Simulation summary

crystal & symmetry & system & functional & remark & result \\
\hline
Ge$_2$Sc & Cmcm & - & HISS & - & density of states within about 0.2 eV of the Fermi level 0.292 states/eV per atom \\
Y2ScGa6 & P6/mmm & (10-10) surface, 19.0 Å film & HISS & - & density of states within about 0.2 eV of the Fermi level 0.371 states/eV per atom \\
Mo2Ru3Ni & P3m1 & (11-20) surface, 8.1 Å film & HSE12s & - & density of states within about 0.2 eV of the Fermi level 0.770 states/eV per atom \\
AlCuZn$_2$ & - & slab model of the (100) surface, ~9 Å thick, indexed on the ordered crystal's axes, outermost Al replaced by Au & PBEsol & doubtful & density of states within about 0.2 eV of the Fermi level 0.275 states/eV per atom \\
MoTa$_2$ & C2/m & (100) surface, slab thickness = 12.0 Å & HSEsol & doubtful & density of states within about 0.2 eV of the Fermi level 0.852 states/eV per atom \\
Ir$_3$Ti$_4$ & - & slab model of the (10$\bar{1}$0) surface, ~13 Å thick, outermost Ti replaced by Nb & HISS & - & density of states within about 0.2 eV of the Fermi level 0.442 states/eV per atom \\
InPd$_2$ & Pnma & (010) surface, slab thickness = 4.2 Å & HSE06 & doubtful: the cells may differ in a second way, such as a distortion that only some of them made, so their differences needn't come from the stated change & density of states within about 0.2 eV of the Fermi level 0.325 states/eV per atom \\
In$_4$IrRh$_2$ & R$\bar{3}$m & (10$\bar{1}$1) surface, slab thickness = 11.5 Å & PBEsol & - & density of states within about 0.2 eV of the Fermi level 0.604 states/eV per atom \\
Hf3Si & Pm-3m & - & LDA & - & density of states within about 0.2 eV of the Fermi level 0.928 states/eV per atom; mean Fermi velocity 3.669 10⁵ m/s \\
Hf4CN & I41md & (110) surface, 10.7 Å film & r2SCAN & - & density of states within about 0.2 eV of the Fermi level 0.603 states/eV per atom \\
Au$_8$InSn$_2$ & C2/m & (100) surface, slab thickness = 7.4 Å & LDA & - & density of states within about 0.2 eV of the Fermi level 0.403 states/eV per atom \\
CaZn2Al2 & - & (100) film, about 8 Å thick, with Ga for the outermost Al & LDA & doubtful & density of states within about 0.2 eV of the Fermi level 0.437 states/eV per atom \\
ZrPdGe & P21/m & (010) surface, 7.9 Å film & r2SCAN & - & density of states within about 0.2 eV of the Fermi level 0.551 states/eV per atom \\
Au$_3$Sc$_4$Sn & R$\bar{3}$m & (10$\bar{1}$0) surface, slab thickness = 6.9 Å & HSE06 & - & density of states within about 0.2 eV of the Fermi level 0.510 states/eV per atom \\
AuBiMgTe$_3$ & P2$_1$/m & (100) surface, slab thickness = 8.4 Å & r2SCAN & - & density of states within about 0.2 eV of the Fermi level 0.062 states/eV per atom \\
Fe$_4$NiPt & - & slab model of the (110) surface, ~8 Å thick, indexed on the ordered crystal's axes, outermost Fe replaced by Ru & HSEsol & - & density of states within about 0.2 eV of the Fermi level 0.424 states/eV per atom; spin polarisation near the Fermi level -9.65 %; largest spin moment on one atom 3.355 μB \\